{"compound": "CNb2P MAX phase", "method": "r²SCAN", "ratio of the two largest principal plasma energies (smaller/larger)": 0.93, "solar absorptivity of a planar surface [%]": 42, "daylight transmittance at a film thickness of 200 nm [%]": 0.00, "plasmonic figure of merit −ε′/ε″ at 555 nm": 0.00, "R at 555 nm [%]": 49, "reflectance contrast between polarisations at 555 nm [points]": 12}
{"compound": "orthorhombic Sn2Th", "space_group": "Cmcm", "method": "r2SCAN+rVV10", "ratio of the two largest principal plasma energies (smaller/larger)": 0.99, "solar absorptivity of a planar surface [%]": 41, "daylight transmittance at a film thickness of 10 nm [%]": 23, "plasmonic figure of merit −ε′/ε″ at 633 nm": 0.02, "R at 633 nm [%]": 56, "reflectance contrast between polarisations at 633 nm [points]": 3}
{"compound": "orthorhombic AlFe2Sc6", "space_group": "Immm", "method": "r²SCAN", "ratio of the two largest principal plasma energies (smaller/larger)": 0.87, "solar absorptivity of a planar surface [%]": 44, "daylight transmittance at a film thickness of 200 nm [%]": 0.00, "plasmonic figure of merit −ε′/ε″ at 555 nm": 0.13, "R at 555 nm [%]": 54, "reflectance contrast between polarisations at 555 nm [points]": 7}
{"compound": "orthorhombic BiInSr", "space_group": "Pnma", "method": "r²SCAN", "remark": "only rough, in a semimetal", "ratio of the two largest principal plasma energies (smaller/larger)": 0.83}
{"compound": "hexagonal N2SiTi3", "space_group": "P6_3/mmc", "method": "r²SCAN", "ratio of the two largest principal plasma energies (smaller/larger)": 1, "solar absorptivity of a planar surface [%]": 35, "daylight transmittance at a film thickness of 200 nm [%]": 0.00, "plasmonic figure of merit −ε′/ε″ at 555 nm": 0.48, "R at 555 nm [%]": 62, "reflectance contrast between polarisations at 555 nm [points]": 3}
{"compound": "orthorhombic B2NiTi2", "space_group": "Cmmm", "method": "r2SCAN+rVV10", "ratio of the two largest principal plasma energies (smaller/larger)": 0.90, "solar absorptivity of a planar surface [%]": 46, "daylight transmittance at a film thickness of 10 nm [%]": 22, "plasmonic figure of merit −ε′/ε″ at 633 nm": 0.00, "R at 633 nm [%]": 47, "reflectance contrast between polarisations at 633 nm [points]": 17}
{"compound": "orthorhombic Sc2Te", "space_group": "Pnma", "method": "r2SCAN+rVV10", "ratio of the two largest principal plasma energies (smaller/larger)": 0.53, "solar absorptivity of a planar surface [%]": 54, "daylight transmittance at a film thickness of 10 nm [%]": 40, "plasmonic figure of merit −ε′/ε″ at 633 nm": 0.00, "R at 633 nm [%]": 44, "reflectance contrast between polarisations at 633 nm [points]": 6}
{"compound": "orthorhombic Sn2Y", "space_group": "Cmmm", "method": "r²SCAN", "ratio of the two largest principal plasma energies (smaller/larger)": 1, "solar absorptivity of a planar surface [%]": 39, "daylight transmittance at a film thickness of 10 nm [%]": 22, "plasmonic figure of merit −ε′/ε″ at 633 nm": 0.09, "R at 633 nm [%]": 56, "reflectance contrast between polarisations at 633 nm [points]": 8}
{"compound": "AlB2-type B2Nb", "space_group": "P6/mmm", "method": "r²SCAN", "ratio of the two largest principal plasma energies (smaller/larger)": 0.96, "solar absorptivity of a planar surface [%]": 25, "daylight transmittance at a film thickness of 10 nm [%]": 23, "plasmonic figure of merit −ε′/ε″ at 250 nm": 0.00, "R at 250 nm [%]": 40, "reflectance contrast between polarisations at 250 nm [points]": 6}
{"compound": "MoSi2-type Ni2Ta", "method": "r²SCAN", "ratio of the two largest principal plasma energies (smaller/larger)": 1, "solar absorptivity of a planar surface [%]": 49, "daylight transmittance at a film thickness of 10 nm [%]": 16, "plasmonic figure of merit −ε′/ε″ at 350 nm": 0.30, "R at 350 nm [%]": 61, "reflectance contrast between polarisations at 350 nm [points]": 3}
{"compound": "monoclinic N3W2", "space_group": "Cm", "method": "r²SCAN", "remark": "only rough, in a semimetal", "ratio of the two largest principal plasma energies (smaller/larger)": 0.87}
{"compound": "hexagonal InY2", "space_group": "P6_3/mmc", "method": "r²SCAN", "ratio of the two largest principal plasma energies (smaller/larger)": 0.73, "solar absorptivity of a planar surface [%]": 50, "daylight transmittance at a film thickness of 10 nm [%]": 34, "plasmonic figure of merit −ε′/ε″ at 633 nm": 0.00, "R at 633 nm [%]": 48, "reflectance contrast between polarisations at 633 nm [points]": 5}
{"compound": "tetragonal Al2BaIn2", "space_group": "I4/mmm", "method": "r²SCAN", "ratio of the two largest principal plasma energies (smaller/larger)": 1, "solar absorptivity of a planar surface [%]": 38, "daylight transmittance at a film thickness of 200 nm [%]": 0.00, "plasmonic figure of merit −ε′/ε″ at 555 nm": 0.14, "R at 555 nm [%]": 61, "reflectance contrast between polarisations at 555 nm [points]": 6}
{"compound": "NiAs-type CrSb", "space_group": "P6_3/mmc", "method": "r²SCAN", "ratio of the two largest principal plasma energies (smaller/larger)": 0.93, "solar absorptivity of a planar surface [%]": 50, "daylight transmittance at a film thickness of 10 nm [%]": 22, "plasmonic figure of merit −ε′/ε″ at 633 nm": 0.00, "R at 633 nm [%]": 48, "reflectance contrast between polarisations at 633 nm [points]": 1}
{"compound": "Y2SbSe", "space_group": "Pmmn", "method": "r²SCAN", "ratio of the two largest principal plasma energies (smaller/larger)": 0.94, "solar absorptivity of a planar surface [%]": 57, "daylight transmittance at a film thickness of 10 nm [%]": 56, "plasmonic figure of merit −ε′/ε″ at 633 nm": 0.00, "R at 633 nm [%]": 23, "reflectance contrast between polarisations at 633 nm [points]": 2}
{"compound": "TmTaC2", "space_group": "R-3m", "method": "r²SCAN", "ratio of the two largest principal plasma energies (smaller/larger)": 0.98, "solar absorptivity of a planar surface [%]": 50, "daylight transmittance at a film thickness of 200 nm [%]": 0.00, "plasmonic figure of merit −ε′/ε″ at 555 nm": 0.00, "R at 555 nm [%]": 47, "reflectance contrast between polarisations at 555 nm [points]": 6}
{"compound": "orthorhombic Ge3Pd2Pr3", "space_group": "Cmcm", "method": "r²SCAN", "ratio of the two largest principal plasma energies (smaller/larger)": 0.80, "solar absorptivity of a planar surface [%]": 51, "daylight transmittance at a film thickness of 10 nm [%]": 35, "plasmonic figure of merit −ε′/ε″ at 633 nm": 0.00, "R at 633 nm [%]": 46, "reflectance contrast between polarisations at 633 nm [points]": 13}
{"compound": "rhombohedral Cu5Ge", "space_group": "R32", "method": "r²SCAN", "ratio of the two largest principal plasma energies (smaller/larger)": 0.98, "solar absorptivity of a planar surface [%]": 25, "daylight transmittance at a film thickness of 10 nm [%]": 28, "plasmonic figure of merit −ε′/ε″ at 633 nm": 1.05, "R at 633 nm [%]": 73, "reflectance contrast between polarisations at 633 nm [points]": 3}
{"compound": "InSnSb", "space_group": "P3m1", "method": "r²SCAN", "ratio of the two largest principal plasma energies (smaller/larger)": 0.94, "solar absorptivity of a planar surface [%]": 21, "daylight transmittance at a film thickness of 200 nm [%]": 0.00, "plasmonic figure of merit −ε′/ε″ at 555 nm": 1.09, "R at 555 nm [%]": 78, "reflectance contrast between polarisations at 555 nm [points]": 1}
{"compound": "orthorhombic GeLaSb", "space_group": "Cmcm", "method": "r²SCAN", "ratio of the two largest principal plasma energies (smaller/larger)": 0.84, "solar absorptivity of a planar surface [%]": 44, "daylight transmittance at a film thickness of 10 nm [%]": 32, "plasmonic figure of merit −ε′/ε″ at 633 nm": 0.00, "R at 633 nm [%]": 48, "reflectance contrast between polarisations at 633 nm [points]": 13}
{"compound": "tetragonal LaMnNP", "space_group": "P4/nmm", "method": "r²SCAN", "ratio of the two largest principal plasma energies (smaller/larger)": 1, "solar absorptivity of a planar surface [%]": 65, "daylight transmittance at a film thickness of 10 nm [%]": 54, "plasmonic figure of merit −ε′/ε″ at 633 nm": 0.00, "R at 633 nm [%]": 31, "reflectance contrast between polarisations at 633 nm [points]": 9}
{"compound": "trigonal Ga2La3Zn", "space_group": "P-3m1", "method": "r²SCAN", "ratio of the two largest principal plasma energies (smaller/larger)": 0.98, "solar absorptivity of a planar surface [%]": 39, "daylight transmittance at a film thickness of 200 nm [%]": 0.00, "plasmonic figure of merit −ε′/ε″ at 555 nm": 0.29, "R at 555 nm [%]": 63, "reflectance contrast between polarisations at 555 nm [points]": 0}
{"compound": "orthorhombic Ta5V", "space_group": "Cmmm", "method": "r²SCAN", "ratio of the two largest principal plasma energies (smaller/larger)": 0.83, "solar absorptivity of a planar surface [%]": 34, "daylight transmittance at a film thickness of 200 nm [%]": 0.00, "plasmonic figure of merit −ε′/ε″ at 555 nm": 0.00, "R at 555 nm [%]": 46, "reflectance contrast between polarisations at 555 nm [points]": 2}
{"compound": "KNi2In9", "space_group": "P6/mmm", "method": "r²SCAN", "ratio of the two largest principal plasma energies (smaller/larger)": 0.74, "solar absorptivity of a planar surface [%]": 32, "daylight transmittance at a film thickness of 200 nm [%]": 0.00, "plasmonic figure of merit −ε′/ε″ at 555 nm": 0.49, "R at 555 nm [%]": 66, "reflectance contrast between polarisations at 555 nm [points]": 13}